## vapor-phase RhCl(OH) splitting into neutral RhCl and OH fragments
PBE0-D3(BJ)//ωB97X-D3(BJ) results
remark: not checked against measurements
bond dissociation energy at 0 K: 2.98 eV

## the gas-phase dissociation Ir(CO)(N2) → Ir(CO) + N2
CCSD(T)//ωB97X-D3(BJ) results
remark: not checked against measurements
bond dissociation energy at 0 K: 1.04 eV

## the gas-phase dissociation ZnMe(OPh) → ZnMe + OPh
r2SCAN-D4//ωB97X-D3(BJ) results
remark: not checked against measurements
bond dissociation energy at 0 K: 3.03 eV

## gas-phase dissociation SiMe2(NH2) → SiMe(NH2) + CH3
B2GP-PLYP-D3(BJ)//ωB97X-D3(BJ) results
remark: not checked against measurements
bond dissociation energy at 0 K: 2.07 eV

## vapor-phase Zr(OH)2 splitting into neutral Zr(OH) and OH fragments
B2GP-PLYP-D3(BJ)//ωB97X-D3(BJ) results
remark: not checked against measurements; a ground state's spin is unsure; spin-contaminated
bond dissociation energy at 0 K: 5.47 eV

## cleavage of the Ru(CO)3–Br bond in gas-phase RuBr(CO)3
r2SCAN-D4//ωB97X-D3(BJ) results
remark: not checked against measurements
bond dissociation energy at 0 K: 3.03 eV

## the gas-phase dissociation SnCl2I → SnClI + Cl
r2SCAN-D4//ωB97X-D3(BJ) results
remark: not checked against measurements
bond dissociation energy at 0 K: 2.16 eV

## gas-phase dissociation CH2FCH=CH2 → C2H3 + CH2F, parent molecule: 3-fluoropropene
CCSD(T)//ωB97X-D3(BJ) results
remark: not checked against measurements
bond dissociation energy at 0 K: 4.31 eV